Simulation summary

Task: estimate the SevenNet-l3i5 (machine-learned potential) result for the (010) surface of GdO2 (C2/m) (7.8 Å film).
Answer: surface energy 1.1 J m-2

Q: What does LDA give for the (0 1 0) surface of monoclinic C2 N2 Ti3 V1 (C2/m) (7.5 Å thick film) (remark: doubtful: it includes the strain energy of another functional's geometry)?
A: The surface energy is 3.5 J m-2.

Task: estimate the HSE06 result for the (100) surface of Ni4Au2Sn7 (C2/m) (13.2 Å film) (remark: doubtful: it includes the strain energy of another functional's geometry).
Answer: surface energy 0.9 J m-2

Q: What does PET-OMAD-S (machine-learned potential) give for the (100) surface of Pd4AgSn (C2/m) (16.8 Å film)?
A: The surface energy is 1.6 J m-2.

Q: What does PBEsol give for the (11-20) surface of trigonal Al1 Ca1 H1 Si1 (P3m1) (8.2 Å thick film)?
A: The surface energy is 1.0 J m-2.

Task: estimate the r2SCAN+rVV10 result for the (0 1 0) surface of monoclinic C1 Mn2 Sc1 Si2 Y1 (Cm) (3.7 Å thick film).
Answer: surface energy 2.1 J m-2

Q: What does PET-OMAD-S (machine-learned potential) give for the (1 0 0) surface of tetragonal Br2 Cl2 Cs2 Pb1 (I4/mmm) (14.0 Å thick film)?
A: The surface energy is 0.1 J m-2.

Q: What does r2SCAN+SOC give for the (001) surface of Ba4AgGe (C2/c) (12.3 Å film) (remark: doubtful: it includes the strain energy of another functional's geometry)?
A: The surface energy is 0.4 J m-2.

Task: estimate the HSE06 result for the (1 0 0) surface of tetragonal Ir1 Ni1 O6 Sr2 (I4/m) (5.5 Å thick film) (remark: doubtful: it includes the strain energy of another functional's geometry).
Answer: surface energy 1.3 J m-2

Q: What does HSE06 give for the (1 1 0) surface of tetragonal Co1 In2 Sc3 (P4/mmm) (9.0 Å thick film) (remark: doubtful: it includes the strain energy of another functional's geometry)?
A: The surface energy is 1.3 J m-2.

Task: estimate the PBEsol result for the (001) surface of LaPdGe2 (Cmcm) (6.6 Å film).
Answer: surface energy 1.2 J m-2

Q: What does BEEF-vdW give for the (1 1 1) surface of cubic Al2 C1 Ti6 (Fm-3m) (4.7 Å thick film) (remark: doubtful: it includes the strain energy of another functional's geometry)?
A: The surface energy is 2.0 J m-2.

Q: What does HSE06 give for the (1 0 0) surface of tetragonal La1 N1 Rh2 Si2 (I4/mmm) (8.0 Å thick film) (remark: doubtful: it includes the strain energy of another functional's geometry)?
A: The surface energy is 1.9 J m-2.

Q: What does HISS+SOC give for the (0 0 1) surface of orthorhombic Hf2 N1 (Pnnm) (9.6 Å thick film) (remark: doubtful: it includes the strain energy of another functional's geometry)?
A: The surface energy is 2.6 J m-2.

Q: What does r2SCAN give for the (110) surface of Rh4Cu (I4/m) (12.6 Å film)?
A: The surface energy is 2.7 J m-2.

Task: estimate the PBEsol result for the (010) surface of W2Si (Fddd) (4.2 Å film).
Answer: surface energy 2.7 J m-2

Q: What does vdW-DF3-opt2 give for the (001) surface of RhSb2 (P21/c) (12.0 Å film) (remark: doubtful: it includes the strain energy of another functional's geometry)?
A: The surface energy is 1.1 J m-2.

Q: What does PBEsol give for the (11-20) surface of AgTlO2 (R-3m) (5.1 Å film)?
A: The surface energy is 0.6 J m-2.

Task: estimate the r2SCAN result for the (1 0 0) surface of monoclinic Co1 Ni1 Si2 (P2<sub>1</sub>) (8.8 Å thick film).
Answer: surface energy 2.1 J m-2

Task: estimate the r2SCAN result for the (1 0 0) surface of triclinic Cl1 Cu1 I1 (P-1) (12.0 Å thick film) (remark: doubtful: it includes the strain energy of another functional's geometry).
Answer: surface energy 0.3 J m-2

Task: estimate the MS0 result for the (11-20) surface of rhombohedral F1 Ge1 Sr1 (R-3m) (6.1 Å thick film) (remark: doubtful: it includes the strain energy of another functional's geometry).
Answer: surface energy 0.7 J m-2

Task: estimate the r2SCAN+SOC result for the (110) surface of HfZr3CN3 (P4mm) (6.9 Å film) (remark: doubtful: it includes the strain energy of another functional's geometry).
Answer: surface energy 1.6 J m-2

Task: estimate the MACE-MPA-0 (machine-learned potential) result for the (110) surface of Mn3Pt2Ni5 (Pmmm) (4.2 Å film).
Answer: surface energy 1.5 J m-2

Q: What does EAM (force field) give for the (001) surface of Pt2Ag3 (I4/mmm) (10.3 Å film)?
A: The surface energy is 0.8 J m-2.